HSE06 predicts that MgTa2C (space group R-3m, No. 166) has an electronic density of states near the Fermi level (within about 0.2 eV) of 0.254 states/eV per atom and an average vF of 4.190 10⁵ m/s.
HSE06 gives Au3Al (space group R-3m, No. 166) an electronic density of states near the Fermi level (within about 0.2 eV) of 0.236 states/eV per atom.
SCAN gives L10 VPt (+3% biaxial strain in the (100) plane) an electronic density of states near the Fermi level (within about 0.2 eV) of 0.610 states/eV per atom, an average vF of 5.024 10⁵ m/s, a ΔE vs. the undeformed cell of 45.63 meV per atom and a mean in-plane stress σ∥ (positive = tensile) of 17.96 GPa.
HSE06 predicts that TaS (space group P63/mmc, No. 194) has an electronic density of states near the Fermi level (within about 0.2 eV) of 0.468 states/eV per atom and an average vF of 7.615 10⁵ m/s.
LDA gives Au5Si (space group P-62m) an electronic density of states near the Fermi level (within about 0.2 eV) of 0.348 states/eV per atom.
PBEsol predicts that Cu3Au-type TiIr3 has an electronic density of states near the Fermi level (within about 0.2 eV) of 0.666 states/eV per atom and an average vF of 4.910 10⁵ m/s.
vdW-DF-cx gives CaLaNi (space group Cmcm) an electronic density of states near the Fermi level (within about 0.2 eV) of 0.890 states/eV per atom.
r2SCAN predicts that TaCo2Ga (space group Fm-3m, No. 225) (-2.4% biaxial strain in the (001) plane) has an electronic density of states near the Fermi level (within about 0.2 eV) of 0.195 states/eV per atom, an average vF of 4.875 10⁵ m/s, a near-EF spin polarization of 99.70 %, a max. atomic spin moment ms of 1.137 μ_B, a ΔE vs. the undeformed cell of 13.79 meV per atom and a mean in-plane stress σ∥ (positive = tensile) of -6.955 GPa.
LDA gives CrRh2 (space group P63/mmc, No. 194) (-1% biaxial strain in the (11-20) plane) an electronic density of states near the Fermi level (within about 0.2 eV) of 0.776 states/eV per atom, a ΔE vs. the undeformed cell of 5.196 meV per atom and a mean in-plane stress σ∥ (positive = tensile) of -6.555 GPa.
HSE06 predicts that Zr2TaAuN (space group P4/mmm, No. 123) has an electronic density of states near the Fermi level (within about 0.2 eV) of 0.339 states/eV per atom.
PBEsol gives SnCu (space group R-3m) an electronic density of states near the Fermi level (within about 0.2 eV) of 0.356 states/eV per atom, an average vF of 12.54 10⁵ m/s, a Drude ħω_p (rms average over x, y and z) of 9.343 eV, an unscreened plasma energy in the basal plane of 10.10 eV, a Drude plasma energy ħω_p along the c axis of 7.608 eV and a direction-averaged ρλ of 7.554 10⁻¹⁶ Ω m².
HSE03 predicts that SrMgIn2Zn2 (space group P-3m1) has an electronic density of states near the Fermi level (within about 0.2 eV) of 0.355 states/eV per atom.
r2SCAN+SOC gives Zr3N2 (space group R-3m, No. 166) (at 3 GPa) (remark: doubtful: the average over energy may be far from the value at the Fermi level itself, and can even change the other way) an electronic density of states near the Fermi level (within about 0.2 eV) of 0.424 states/eV per atom.
PBEsol+SOC gives LaCuSi2 (space group R-3m) an electronic density of states near the Fermi level (within about 0.2 eV) of 0.302 states/eV per atom and an average vF of 4.939 10⁵ m/s.
HSE06 gives Mg2RuCd (space group Imm2, No. 44) an electronic density of states near the Fermi level (within about 0.2 eV) of 0.421 states/eV per atom and an average vF of 5.375 10⁵ m/s.
PBEsol gives Ga5N2P2As (space group R3m, No. 160) an electronic density of states near the Fermi level (within about 0.2 eV) of 0.058 states/eV per atom.
HSE12s gives Ta2V3Mo (space group R-3m, No. 166) an electronic density of states near the Fermi level (within about 0.2 eV) of 0.270 states/eV per atom.
LAK gives NiAs-type AlP an electronic density of states near the Fermi level (within about 0.2 eV) of 0.093 states/eV per atom.
WC predicts that Ca2AuPd (space group Fm-3m, No. 225) has an electronic density of states near the Fermi level (within about 0.2 eV) of 0.465 states/eV per atom.
WC predicts that Al5Ga (space group Cmmm, No. 65) has an electronic density of states near the Fermi level (within about 0.2 eV) of 0.405 states/eV per atom.
HSE12s+SOC predicts that ScPdCuSn (space group F-43m, No. 216) has an electronic density of states near the Fermi level (within about 0.2 eV) of 0.258 states/eV per atom and an average vF of 6.510 10⁵ m/s.
PBEsol gives InPSnS (space group R3m, No. 160) an electronic density of states near the Fermi level (within about 0.2 eV) of 0.157 states/eV per atom and an average vF of 4.713 10⁵ m/s.
PBEsol gives Y2ZnNiB2N2 (space group P-4m2, No. 115) an electronic density of states near the Fermi level (within about 0.2 eV) of 0.340 states/eV per atom, a Hill-averaged shear modulus GH of 105.3 GPa, a Young's modulus E in the Hill approximation of 263.5 GPa, a second-order elastic constant C11 of 273.1 GPa, a second-order elastic constant C12 of 145.0 GPa and a second-order elastic constant C13 of 92.47 GPa.
LDA predicts that Mn2P (space group I4/mcm, No. 140) has an electronic density of states near the Fermi level (within about 0.2 eV) of 1.155 states/eV per atom.
r2SCAN predicts that NbMo (space group Cmm2, No. 35) has an electronic density of states near the Fermi level (within about 0.2 eV) of 0.654 states/eV per atom, a Drude ħω_p (rms average over x, y and z) of 7.287 eV and a direction-averaged ρλ of 7.379 10⁻¹⁶ Ω m².
HSE03+SOC gives HfV2Al4 (space group I4/mmm) (on the lattice of HfV2Ga4) an electronic density of states near the Fermi level (within about 0.2 eV) of 0.315 states/eV per atom.
HSE12 predicts that TiTaNbRu3 (space group P4mm, No. 99) has an electronic density of states near the Fermi level (within about 0.2 eV) of 0.508 states/eV per atom.
AM05 predicts that Zr2AlN3 (space group Immm) has an electronic density of states near the Fermi level (within about 0.2 eV) of 0.252 states/eV per atom.
PBEsol gives TiNbAl6 (space group P4/mmm) an electronic density of states near the Fermi level (within about 0.2 eV) of 0.291 states/eV per atom, a Hill-averaged shear modulus GH of 102.8 GPa, a Young's modulus E in the Hill approximation of 240.8 GPa, a second-order elastic constant C11 of 230.0 GPa, a second-order elastic constant C12 of 96.46 GPa and a second-order elastic constant C13 of 48.03 GPa.
HSE06 gives Sc2ZrN3 (space group Immm, No. 71) an electronic density of states near the Fermi level (within about 0.2 eV) of 0.162 states/eV per atom, a Hill-averaged shear modulus GH of 182.3 GPa, a Young's modulus E in the Hill approximation of 435.2 GPa, a Voigt-Reuss-Hill Poisson ratio ν_VRH of 0.194, a speed of sound (longitudinal, polycrystalline) of 9.435 km s⁻¹ and a polycrystalline transverse sound velocity of 5.816 km s⁻¹.
r2SCAN gives HfZr2 (space group P6/mmm) an electronic density of states near the Fermi level (within about 0.2 eV) of 0.707 states/eV per atom and an average vF of 3.769 10⁵ m/s.
HISS gives SrMgAg (space group P4/nmm, No. 129) (on the lattice of SrMgZn) an electronic density of states near the Fermi level (within about 0.2 eV) of 0.644 states/eV per atom.